rocksalt ZnO, stress-free, space group Fm-3m, pseudocubic axes a ≤ b ≤ c, single domain at 0 K and fixed strain | DFT-LDA (remark: this method missed its lab check) | static permittivity along a 24.1 | static permittivity along b 24.1 | static permittivity along c 24.1
rock-salt BeO, stress-free, space group Fm-3m, pseudocubic axes a ≤ b ≤ c, single domain at 0 K and fixed strain | DFT-LDA (remark: this method missed its lab check; the rock-salt cell is probably only metastable; the soft mode is very sensitive to the pseudopotentials) | static permittivity along a 232 | static permittivity along b 232 | static permittivity along c 232
a (001) superlattice of rutile TiO2 and HfO2, 1 and 1 cation planes in turn, stress-free, space group Cmm2, the ideal rutile cell's axes a ≤ b, single domain at 0 K and fixed strain | r2SCAN+rVV10 with its own Born charges and ε∞ (remark: this method missed its lab check; the cell is polar, so this may be a frozen ferroelectric's response; undoped rutile TiO2 comes out much too soft) | static permittivity along a 34.6 | static permittivity along b 34.6 | static permittivity along c 28.6
LaLuO3 crystallized in a perovskite lattice, Pnma cell relaxed at zero pressure then held fixed, pseudocubic frame with a ≤ b ≤ c, single-domain state at 0 K | DFT-LDA | static permittivity along a 33.7 | static permittivity along b 26.9 | static permittivity along c 26.9
Ba2HfO4 (Ruddlesden-Popper), stress-free, space group I4/mmm, the ideal Ruddlesden-Popper cell's axes a ≤ b, single domain at 0 K and fixed strain | DFT (PBEsol) | static permittivity along a 42.5 | static permittivity along b 42.5 | static permittivity along c 19.7
BaZrO3 crystallized in a perovskite lattice, I4/mcm, fully optimized at zero pressure, pseudocubic axes ordered a ≤ b ≤ c, single-domain fixed-cell response at 0 K | r2SCAN+rVV10 with its own Born charges and ε∞ (remark: its symmetry isn't settled) | static permittivity along a 46.7 | static permittivity along b 47.0 | static permittivity along c 46.3
perovskite AgTaO3, stress-free, space group R-3c, pseudocubic axes a ≤ b ≤ c, single domain at 0 K and fixed strain | DFT (PBEsol) (remark: the same calculation in r2SCAN+rVV10 missed its lab check; the soft mode is very sensitive to the pseudopotentials) | static permittivity along a 346 | static permittivity along b 346 | static permittivity along c 356
rocksalt MgO, stress-free, space group Fm-3m, pseudocubic axes a ≤ b ≤ c, single domain at 0 K and fixed strain | DFT-LDA (remark: this method missed its lab check; r2SCAN+rVV10 misses the rise in permittivity seen in real (Be,Mg)O films) | static permittivity along a 9.41 | static permittivity along b 9.41 | static permittivity along c 9.41
SrCeO3 crystallized in a perovskite lattice, Pnma cell relaxed at zero pressure then held fixed, pseudocubic frame with a ≤ b ≤ c, single-domain state at 0 K | r2SCAN+rVV10 with PBEsol's Born charges and ε∞ | static permittivity along a 32.8 | static permittivity along b 22.3 | static permittivity along c 22.3
NaTaO3 crystallized in a perovskite lattice, Pnma cell relaxed at zero pressure then held fixed, pseudocubic frame with a ≤ b ≤ c, single-domain state at 0 K | r2SCAN+rVV10 with PBEsol's Born charges and ε∞ (remark: this method missed its lab check; the soft mode is very sensitive to the pseudopotentials) | static permittivity along a 128 | static permittivity along b 128 | static permittivity along c 125
perovskite CdZrO3, stress-free, space group R3c, pseudocubic axes a ≤ b ≤ c, single domain at 0 K and fixed strain | DFT (PBEsol) (remark: not checked against measurements) | static permittivity along a 28.6 | static permittivity along b 28.6 | static permittivity along c 28.6
Sr4Ti3O10 (Ruddlesden-Popper), stress-free, space group Cmce, the ideal Ruddlesden-Popper cell's axes a ≤ b, single domain at 0 K and fixed strain | DFT (PBEsol) (remark: the same calculation in r2SCAN+rVV10 missed its lab check; a very soft mode makes the permittivity uncertain along one axis; functionals disagree over twofold along one direction; the soft mode is very sensitive to the pseudopotentials) | static permittivity along a 720 | static permittivity along b 720 | static permittivity along c 39.9
Ruddlesden-Popper Ba2SnO4, stress-free, space group I4/mmm, the ideal Ruddlesden-Popper cell's axes a ≤ b, single domain at 0 K and fixed strain | DFT-LDA | static permittivity along a 21.0 | static permittivity along b 21.0 | static permittivity along c 13.5
CdSnO3 crystallized in a perovskite lattice, Pnma cell relaxed at zero pressure then held fixed, pseudocubic frame with a ≤ b ≤ c, single-domain state at 0 K | DFT-LDA (remark: a very soft mode makes the permittivity uncertain along one axis) | static permittivity along a 15.6 | static permittivity along b 15.6 | static permittivity along c 113
BaSnO3 crystallized in a perovskite lattice, stress-free, space group Pm-3m, pseudocubic axes a ≤ b ≤ c, single domain at 0 K and fixed strain | r2SCAN+rVV10 with PBEsol's Born charges and ε∞ | static permittivity along a 18.3 | static permittivity along b 18.3 | static permittivity along c 18.3
perovskite SrTiO3 with 3 Ba for Sr in 4 formula units, lowest arrangement found, (001) film clamped to the lattice of SrRuO3, space group P4mm, pseudocubic axes a ≤ b, single domain at 0 K and fixed strain | r2SCAN+rVV10 with its own Born charges and ε∞ (remark: this method missed its lab check; for one orientation of the dopants; the cell is polar, so this may be a frozen ferroelectric's response; omits the quantum motion that keeps real SrTiO3 non-polar) | static permittivity along a 214 | static permittivity along b 214 | static permittivity along c 25.5